Relaxed structures from a DFT study of Zn on Al's site at the As core of the 90° Shockley partial in AlAs (F-43m)

They can include metastable forms and reference structures, such as a clean host or a free molecule. Learned potentials proposed many of the starting structures, and made any amorphous part.

The defect in the dipole's cell (Al287As288Zn, charge +1), relaxed in r2SCAN:
576
Lattice="19.6482 -19.728 0.0167 22.0094 19.728 -0.0284 0 0 16.0645" pbc="T T T"
Al 22.73 -16.024 0.017
As 15.68 -13.571 0.01
As 22.633 -13.563 0.009
Al 18.003 -12.746 0.01
As 10.99 -10.277 0.022
As 27.235 -6.993 -0.001
Al 29.546 -6.198 0.018
Al 8.62 -6.134 0.016
As 8.537 -3.665 0.018
As 29.623 -3.737 0.012
Al 3.82 -2.869 0.013
Al 1.11 0.413 0.018
As 35.467 2.815 0
Al 37.784 3.69 -0.015
Al 16.679 3.75 -0.007
As 30.645 6.122 0.042
As 16.742 6.188 0.001
As 23.636 6.17 -0.005
Al 19.048 6.997 -0.004
Al 25.971 6.984 0.001
Al 32.987 6.956 -0.001
As 12.157 9.434 -0.012
As 19.066 9.446 0.004
As 26.004 9.451 -0.001
Al 14.461 10.229 0.025
Al 21.37 10.279 -0.006
Al 28.332 10.276 0.011
As 21.328 12.738 -0.009
As 28.308 12.747 -0.005
Al 16.726 13.486 -0.003
Al 23.635 13.563 -0.012
As 23.521 16.022 -0.023
Al 18.886 16.829 -0.021
As 3.456 -0.421 0.081
Al 7.989 0.43 0.064
Al 30.647 3.634 0.07
As 14.434 12.667 0.07
Al 31.944 -2.981 0.238
Al 14.071 0.633 0.158
As 32.501 -0.591 0.746
Al 11.522 0.645 1.529
As 34.786 -0.626 1.76
As 12.255 -3.608 1.868
As 28.856 -0.47 1.932
Al 24.376 0.425 1.924
As 10.961 2.981 1.937
As 16.979 -16.852 2.013
Al 19.289 -16.023 2.02
As 19.175 -13.564 2.016
As 26.064 -13.522 1.994
Al 14.474 -12.78 2.017
Al 21.483 -12.74 2.016
As 14.477 -10.293 2.012
As 21.453 -10.281 2.01
As 28.337 -10.266 1.996
Al 16.812 -9.465 2.014
Al 30.651 -9.511 2.007
Al 9.828 -9.419 2.033
Al 23.757 -9.447 2.009
As 30.647 -7.083 2.012
As 16.859 -6.99 2.015
As 23.792 -6.991 2.004
As 9.84 -6.921 2.022
Al 19.198 -6.173 2.009
Al 26.102 -6.179 2.002
Al 12.19 -6.1 1.956
As 5.043 -3.672 2.027
As 19.333 -3.707 2.009
As 26.201 -3.719 1.994
Al 35.157 -3.05 2.02
Al 14.682 -2.86 1.974
Al 21.676 -2.866 1.996
Al 28.512 -2.926 2.005
As 15.191 -0.431 2.04
As 22.017 -0.415 1.976
Al 17.509 0.419 1.997
Al 39.33 0.423 1.972
As 4.231 2.867 2.003
As 17.754 2.869 1.999
As 24.69 2.875 1.986
Al 34.191 3.563 2.01
Al 20.071 3.706 1.998
Al 27.066 3.673 1.992
Al 6.483 3.764 1.972
Al 13.235 3.824 1.997
As 27.14 6.145 2.006
As 34.147 6.068 1.999
As 13.294 6.246 2.004
As 20.175 6.161 2.004
Al 8.704 7.028 1.958
Al 15.609 6.998 2.012
Al 22.49 6.998 2.003
Al 29.486 6.958 2.049
As 15.615 9.434 2.029
As 29.512 9.446 2.022
As 22.524 9.459 2.004
Al 17.914 10.255 2.013
Al 24.844 10.286 2.005
As 17.874 12.703 2.015
As 24.817 12.752 1.999
Al 20.163 13.547 2.001
Al 27.137 13.588 2.004
As 20.047 16.003 1.987
Al 22.332 16.846 1.985
As 22.01 19.301 1.994
Al 32.941 -6.305 2.123
Al 7.364 -2.801 2.058
Al 4.661 0.425 2.058
As 31.758 2.777 2.143
As 7.059 -0.346 2.182
As 32.899 -3.88 2.266
Al 31.106 0.389 2.47
As 11.817 -0.423 3.735
Al 11.181 -2.813 3.932
As 38.129 -0.429 3.926
Al 27.708 0.413 3.886
Al 35.741 0.401 3.877
As 20.45 -16.857 4.027
Al 22.745 -16.026 4.032
As 15.677 -13.577 4.022
As 22.631 -13.571 4.024
Al 18.002 -12.751 4.022
Al 24.923 -12.737 4.018
As 10.991 -10.288 4.034
As 17.981 -10.286 4.018
As 24.886 -10.288 4.015
Al 20.302 -9.463 4.017
Al 27.186 -9.485 4.007
Al 13.317 -9.427 4.013
As 20.346 -7 4.012
As 27.188 -7.049 4.011
As 13.342 -6.931 3.993
Al 29.505 -6.331 4.019
Al 22.662 -6.166 4.01
Al 15.699 -6.144 4.018
Al 8.684 -6.033 4.034
As 29.494 -3.915 4.002
As 15.801 -3.667 4.021
As 22.789 -3.706 4.003
As 8.712 -3.509 4.039
Al 3.804 -2.875 4.027
Al 18.189 -2.871 4.011
Al 25.111 -2.878 3.998
As 3.484 -0.419 4.034
As 18.543 -0.421 4.042
As 25.398 -0.423 3.969
Al 1.147 0.419 4.007
Al 14.088 0.426 4.038
Al 20.904 0.42 4.004
As 28.211 2.838 4.027
As 35.452 2.847 4.004
As 14.329 2.88 3.973
As 21.197 2.871 4.004
As 7.559 3.011 4.006
Al 16.633 3.703 4.003
Al 23.536 3.707 3.996
Al 37.792 3.686 3.986
Al 9.837 3.82 3.977
As 16.724 6.153 4.017
As 23.645 6.171 4.006
As 9.853 6.252 3.961
Al 32.991 6.943 4.014
Al 12.151 7.036 4.007
Al 19.033 6.977 4.011
Al 25.979 6.994 4.009
As 19.059 9.429 4.016
As 12.151 9.464 4.015
As 26.023 9.468 4.01
Al 14.47 10.213 4.046
Al 21.362 10.27 4.012
Al 28.354 10.311 4.021
As 21.323 12.728 4.008
As 28.361 12.801 4.008
Al 16.729 13.497 4.032
Al 23.629 13.557 4.005
As 23.511 16.016 3.994
Al 18.888 16.847 3.987
As 36.293 -3.779 4.05
Al 30.629 3.617 4.141
As 30.646 6.103 4.08
As 14.454 12.641 4.091
Al 31.709 -3.042 4.262
Al 8.042 0.616 4.282
As 31.183 -0.626 4.808
Al 10.368 0.641 5.382
As 28.869 -0.62 5.777
As 34.814 -0.486 5.927
Al 39.311 0.414 5.938
As 10.974 2.96 5.94
As 16.961 -16.86 6.026
Al 19.279 -16.032 6.033
As 19.166 -13.572 6.033
As 26.063 -13.52 6.041
Al 14.512 -12.741 6.031
Al 21.476 -12.749 6.032
As 14.493 -10.266 6.019
As 21.444 -10.289 6.027
As 28.339 -10.265 6.018
Al 16.825 -9.454 6.024
Al 23.749 -9.459 6.021
Al 30.648 -9.491 6.042
Al 9.829 -9.424 6.042
As 30.644 -7.058 6.05
As 16.869 -6.986 6.015
As 23.776 -7.006 6.021
As 9.842 -6.926 6.038
Al 19.205 -6.172 6.018
Al 26.086 -6.211 6.021
Al 12.189 -6.096 6.02
As 26.159 -3.761 6.017
As 5.018 -3.703 6.027
As 19.338 -3.709 6.011
As 12.25 -3.599 6.02
Al 28.472 -3.039 6.003
Al 21.68 -2.87 6.012
Al 35.131 -2.948 6.037
Al 7.328 -2.825 6.034
As 22.014 -0.42 6.01
Al 24.344 0.437 5.992
As 4.223 2.873 6.034
As 17.736 2.863 6.015
As 24.672 2.885 6.012
Al 20.063 3.697 6.011
Al 27.033 3.699 6.013
Al 34.278 3.68 6.049
Al 6.483 3.764 6.038
Al 13.248 3.764 5.965
As 34.196 6.149 6.024
As 13.291 6.201 6
As 20.171 6.154 6.018
As 27.13 6.164 6.025
Al 8.708 7.024 5.984
Al 15.599 6.984 6.025
Al 22.488 6.988 6.014
As 22.521 9.449 6.018
As 29.509 9.456 6.035
Al 17.915 10.24 6.026
Al 24.84 10.273 6.018
As 17.884 12.686 6.028
As 24.807 12.736 6.011
Al 20.166 13.552 6.015
Al 27.125 13.566 6.011
As 20.048 16.013 5.998
Al 22.336 16.853 6.001
As 22.023 19.312 5.979
Al 32.948 -6.294 6.109
Al 14.66 -2.841 6.053
As 6.805 -0.415 6.14
As 15.006 -0.382 6.144
Al 4.511 0.416 6.085
Al 17.401 0.42 6.054
Al 29.476 6.973 6.064
As 15.614 9.423 6.052
As 32.911 -3.858 6.196
As 31.943 2.827 6.172
Al 32.596 0.445 6.494
As 10.355 -0.395 7.701
Al 10.864 -2.821 7.947
As 25.544 -0.417 7.944
Al 27.936 0.417 7.909
Al 35.964 0.387 7.894
Al 9.87 3.797 7.946
As 20.438 -16.858 8.045
As 15.68 -13.569 8.044
As 22.633 -13.563 8.041
Al 18.004 -12.745 8.043
Al 24.916 -12.696 8.034
As 17.978 -10.278 8.037
As 24.898 -10.249 8.032
Al 13.324 -9.451 8.032
Al 20.301 -9.458 8.036
Al 27.206 -9.446 8.025
As 13.368 -6.971 8.008
As 20.342 -6.993 8.032
As 27.232 -6.995 8.031
Al 15.718 -6.171 8.028
Al 22.662 -6.164 8.03
Al 8.62 -6.134 8.047
As 36.283 -3.798 8.026
As 8.537 -3.665 8.05
As 15.85 -3.705 8.022
As 22.792 -3.699 8.024
As 29.61 -3.744 8.049
Al 3.821 -2.868 8.046
Al 18.215 -2.885 8.024
Al 25.118 -2.864 8.019
As 18.567 -0.437 8.016
As 38.277 -0.439 7.978
Al 1.115 0.415 8.049
Al 20.896 0.421 8.007
As 35.474 2.823 8.044
As 7.634 2.887 8.021
As 21.191 2.871 8.02
As 28.239 2.857 8
As 14.353 3.028 8.015
Al 16.678 3.749 8.025
Al 23.527 3.713 8.02
Al 37.799 3.694 8.021
As 9.855 6.229 7.986
As 16.742 6.188 8.035
As 23.635 6.171 8.027
Al 12.159 7.003 8.009
Al 19.049 6.996 8.028
Al 25.969 6.985 8.034
Al 32.989 6.953 8.038
As 12.158 9.434 8.02
As 19.067 9.445 8.036
As 26.003 9.451 8.031
Al 21.37 10.278 8.027
Al 28.331 10.277 8.042
As 21.33 12.737 8.024
As 28.308 12.747 8.026
Al 16.726 13.485 8.029
Al 23.637 13.563 8.021
As 23.523 16.022 8.01
Al 18.89 16.826 8.011
Al 22.731 -16.024 8.05
As 10.989 -10.281 8.054
Al 29.543 -6.207 8.053
As 3.459 -0.42 8.112
Al 7.991 0.43 8.096
Al 30.641 3.621 8.136
As 30.649 6.108 8.069
Al 14.462 10.228 8.059
As 14.434 12.668 8.107
Al 14.071 0.633 8.19
Al 31.931 -3.015 8.267
As 32.479 -0.609 8.784
Al 11.519 0.645 9.564
As 34.783 -0.619 9.792
As 12.255 -3.608 9.9
As 16.98 -16.851 10.05
As 19.175 -13.564 10.049
As 26.064 -13.522 10.026
Al 21.483 -12.741 10.048
As 14.476 -10.294 10.046
As 21.452 -10.281 10.042
As 28.337 -10.266 10.028
Al 16.812 -9.465 10.047
Al 30.652 -9.511 10.04
Al 23.757 -9.448 10.042
As 30.646 -7.084 10.046
As 16.859 -6.99 10.047
As 23.79 -6.992 10.037
Al 19.197 -6.174 10.041
Al 26.1 -6.18 10.036
Al 12.19 -6.1 9.988
As 19.332 -3.707 10.042
As 26.198 -3.721 10.027
Al 14.682 -2.86 10.007
Al 21.675 -2.867 10.029
As 28.845 -0.474 9.963
As 22.012 -0.416 10.008
Al 17.509 0.418 10.03
Al 24.369 0.427 9.96
Al 39.336 0.425 10.005
As 4.231 2.867 10.036
As 17.753 2.869 10.032
As 24.689 2.876 10.018
As 10.961 2.982 9.969
Al 20.07 3.705 10.031
Al 27.064 3.675 10.034
Al 6.483 3.763 10.005
Al 13.236 3.825 10.03
As 27.139 6.147 10.037
As 34.147 6.067 10.037
As 13.294 6.247 10.037
As 20.176 6.16 10.036
Al 8.704 7.028 9.99
Al 15.608 6.998 10.045
Al 22.49 6.998 10.036
As 29.512 9.445 10.05
As 22.525 9.459 10.037
Al 17.914 10.254 10.044
Al 24.844 10.286 10.038
As 17.875 12.703 10.046
As 24.817 12.752 10.032
Al 20.164 13.546 10.033
Al 27.137 13.588 10.036
As 20.049 16.003 10.019
Al 22.334 16.846 10.016
As 22.014 19.301 10.023
Al 19.29 -16.022 10.054
Al 14.474 -12.781 10.054
Al 9.828 -9.419 10.066
As 9.84 -6.921 10.054
As 5.043 -3.672 10.06
Al 35.151 -3.05 10.054
Al 28.508 -2.929 10.051
Al 7.365 -2.8 10.09
As 15.19 -0.431 10.073
Al 4.662 0.425 10.091
Al 34.19 3.563 10.061
Al 29.487 6.957 10.079
As 15.615 9.435 10.063
Al 32.938 -6.297 10.158
As 7.06 -0.346 10.214
As 31.758 2.772 10.19
As 32.89 -3.868 10.307
Al 31.08 0.388 10.542
As 11.817 -0.423 11.769
As 38.134 -0.431 11.948
Al 27.704 0.412 11.926
As 24.885 -10.289 12.048
Al 20.301 -9.464 12.05
Al 27.186 -9.486 12.04
Al 13.317 -9.425 12.047
As 27.187 -7.051 12.044
As 20.345 -7.001 12.045
As 13.342 -6.929 12.025
Al 22.662 -6.166 12.043
As 29.499 -3.918 12.037
As 22.789 -3.706 12.036
Al 18.189 -2.87 12.044
Al 25.11 -2.877 12.033
Al 11.181 -2.813 11.964
As 25.394 -0.422 11.999
Al 1.145 0.418 12.04
Al 20.904 0.42 12.038
Al 35.742 0.395 11.954
As 35.446 2.842 12.05
As 14.329 2.88 12.005
As 21.197 2.871 12.036
As 7.559 3.01 12.039
Al 16.633 3.703 12.036
Al 23.536 3.707 12.03
Al 37.782 3.683 12.023
Al 9.838 3.82 12.009
As 16.724 6.153 12.049
As 23.646 6.17 12.039
As 9.853 6.252 11.994
Al 12.151 7.037 12.04
Al 19.033 6.977 12.044
Al 25.981 6.994 12.043
As 19.059 9.43 12.048
As 12.151 9.464 12.048
As 26.023 9.469 12.042
Al 21.362 10.27 12.045
As 21.323 12.728 12.041
As 28.361 12.801 12.039
Al 23.629 13.557 12.037
As 23.51 16.016 12.027
Al 18.885 16.846 12.017
As 20.449 -16.858 12.06
Al 22.745 -16.027 12.065
As 15.677 -13.579 12.056
As 22.631 -13.571 12.056
Al 18.001 -12.752 12.055
Al 24.923 -12.738 12.05
As 10.992 -10.285 12.066
As 17.981 -10.287 12.051
Al 29.504 -6.33 12.054
Al 15.699 -6.143 12.05
Al 8.684 -6.032 12.066
As 36.292 -3.782 12.078
As 15.802 -3.666 12.054
As 8.712 -3.509 12.071
Al 3.803 -2.875 12.059
As 3.483 -0.419 12.066
As 18.543 -0.42 12.075
Al 14.088 0.426 12.072
As 28.215 2.838 12.058
As 30.642 6.114 12.105
Al 32.989 6.946 12.054
Al 14.468 10.219 12.078
Al 28.355 10.311 12.052
As 14.451 12.648 12.125
Al 16.728 13.499 12.061
Al 30.639 3.628 12.202
Al 31.7 -2.999 12.306
Al 8.043 0.615 12.315
As 31.217 -0.597 12.859
Al 10.367 0.641 13.416
As 28.884 -0.623 13.792
As 16.87 -6.985 14.047
As 26.162 -3.762 14.049
As 19.339 -3.709 14.043
Al 28.474 -3.032 14.032
Al 21.681 -2.87 14.045
As 34.799 -0.503 13.96
As 22.017 -0.42 14.043
Al 24.349 0.436 14.028
Al 39.304 0.409 13.973
As 17.737 2.864 14.048
As 24.673 2.884 14.044
As 10.975 2.96 13.973
Al 20.064 3.697 14.044
Al 27.037 3.695 14.044
Al 13.248 3.764 13.997
As 13.291 6.201 14.032
Al 8.708 7.025 14.016
Al 22.489 6.988 14.047
As 24.807 12.736 14.044
Al 20.164 13.553 14.046
Al 27.125 13.565 14.043
As 20.046 16.013 14.03
Al 22.333 16.853 14.033
As 22.02 19.312 14.01
As 16.958 -16.863 14.059
Al 19.275 -16.035 14.065
As 19.165 -13.574 14.065
As 26.063 -13.52 14.074
Al 14.509 -12.738 14.064
Al 21.475 -12.75 14.064
As 14.494 -10.263 14.051
As 21.444 -10.29 14.06
As 28.339 -10.265 14.05
Al 16.826 -9.452 14.057
Al 23.749 -9.459 14.053
Al 30.649 -9.488 14.075
Al 9.829 -9.422 14.074
As 30.646 -7.057 14.083
As 23.776 -7.006 14.053
As 9.842 -6.923 14.07
Al 32.945 -6.275 14.142
Al 19.206 -6.171 14.051
Al 26.086 -6.21 14.054
Al 12.189 -6.095 14.052
As 5.017 -3.704 14.059
As 12.25 -3.598 14.052
Al 35.138 -2.929 14.066
Al 7.328 -2.825 14.066
Al 14.66 -2.84 14.085
Al 4.51 0.416 14.118
Al 17.402 0.42 14.087
As 4.224 2.872 14.066
Al 34.233 3.674 14.084
Al 6.483 3.764 14.07
As 20.171 6.155 14.05
As 27.132 6.162 14.057
As 34.199 6.151 14.057
Al 15.598 6.985 14.057
Al 29.478 6.978 14.095
As 15.613 9.424 14.082
As 22.521 9.449 14.051
As 29.509 9.46 14.067
Al 17.915 10.242 14.057
Al 24.84 10.273 14.05
As 17.882 12.687 14.059
As 32.914 -3.845 14.228
As 6.804 -0.415 14.172
As 15.007 -0.382 14.177
As 31.919 2.836 14.196
Zn 32.61 0.491 14.548
As 10.352 -0.395 15.734
Al 27.959 0.412 15.92
Al 35.948 0.371 15.901
As 13.369 -6.969 16.041
Al 25.121 -2.861 16.049
Al 10.864 -2.821 15.979
As 18.569 -0.437 16.049
As 25.557 -0.417 15.977
As 38.272 -0.439 16.015
Al 20.898 0.421 16.04
As 28.244 2.856 16.03
As 14.354 3.029 16.047
Al 9.87 3.797 15.979
As 9.855 6.229 16.019
Al 12.158 7.003 16.042
As 20.437 -16.859 16.076
Al 24.916 -12.696 16.066
As 17.979 -10.279 16.069
As 24.899 -10.249 16.064
Al 20.301 -9.458 16.068
Al 13.324 -9.449 16.063
Al 27.207 -9.443 16.057
As 20.343 -6.993 16.064
Al 15.718 -6.169 16.06
Al 22.663 -6.163 16.062
As 36.283 -3.803 16.057
As 15.851 -3.705 16.054
As 22.794 -3.699 16.056
Al 18.215 -2.884 16.057
As 7.634 2.887 16.053
As 21.192 2.871 16.053
Al 23.529 3.712 16.052
